Compound & Case & Method & Remark & Result \\
\hline
hexagonal SiC (4H, P6₃mc) with 3.0×10²¹ Al atoms/cm³ occupying 6.25% of the C positions & periodic array of neutral dopants, site beside 4 Si (hexagonal), at the undoped r2SCAN lattice, site symmetry 3m, no spin-orbit coupling & HSE06 on r2SCAN geometries & not checked against measurements; another form is close in energy, and other methods may prefer it & calculated mean energy of the lowest majority-spin impurity band in the gap (above the valence band edge) 0.42 eV; calculated bottom of the lowest majority-spin impurity band in the gap (above the valence band edge) -0.40 eV; calculated top of the lowest majority-spin impurity band in the gap (above the valence band edge) 1.13 eV; occupancy of the lowest majority-spin impurity band in the band gap 100 %; share on Al of the lowest majority-spin impurity band in the gap 21 %; share on Al's neighbors of the lowest majority-spin impurity band in the gap 36 % \\
hexagonal SiC (4H, P6₃mc) with 3.0×10²¹ Sb atoms/cm³ occupying 6.25% of the C positions & periodic array of neutral dopants, site beside 4 Si (hexagonal), at the undoped r2SCAN lattice, site symmetry 3m, no spin-orbit coupling & TASK on r2SCAN geometries & not checked against measurements; another form is close in energy, and other methods may prefer it; the valence band edge is ill-defined & calculated mean energy of the lowest majority-spin impurity band in the gap (above the valence band edge) 0.19 eV; calculated bottom of the lowest majority-spin impurity band in the gap (above the valence band edge) -0.24 eV; calculated top of the lowest majority-spin impurity band in the gap (above the valence band edge) 0.98 eV; occupancy of the lowest majority-spin impurity band in the band gap 100 %; share on Sb of the lowest majority-spin impurity band in the gap 35 %; share on Sb's neighbors of the lowest majority-spin impurity band in the gap 16 % \\
hexagonal SiC (4H, P6₃mc) with 1.3×10²¹ Ga atoms/cm³ occupying 2.78% of the C positions & periodic array of neutral dopants, site beside 4 Si (hexagonal), at the undoped r2SCAN lattice, site symmetry 3m, no spin-orbit coupling & HSE06 on r2SCAN geometries & not checked against measurements; another form is close in energy, and other methods may prefer it; the valence band edge is ill-defined & calculated mean energy of the lowest majority-spin impurity band in the gap (above the valence band edge) 0.23 eV; calculated bottom of the lowest majority-spin impurity band in the gap (above the valence band edge) 0.08 eV; calculated top of the lowest majority-spin impurity band in the gap (above the valence band edge) 0.56 eV; occupancy of the lowest majority-spin impurity band in the band gap 100 %; share on Ga of the lowest majority-spin impurity band in the gap 32 %; share on Ga's neighbors of the lowest majority-spin impurity band in the gap 27 % \\
Al-doped 3C-SiC (F-43m) with 3.7% of the C sites substituted (1.8×10²¹ cm⁻³) & periodic array of neutral dopants, at the undoped r2SCAN lattice, no spin-orbit coupling & LAK on r2SCAN geometries & not checked against measurements; the valence band edge is ill-defined & calculated mean energy of the lowest majority-spin impurity band in the gap (above the valence band edge) 0.60 eV; calculated bottom of the lowest majority-spin impurity band in the gap (above the valence band edge) 0.15 eV; calculated top of the lowest majority-spin impurity band in the gap (above the valence band edge) 1.60 eV; occupancy of the lowest majority-spin impurity band in the band gap 100 %; share on Al of the lowest majority-spin impurity band in the gap 22 %; share on Al's neighbors of the lowest majority-spin impurity band in the gap 35 % \\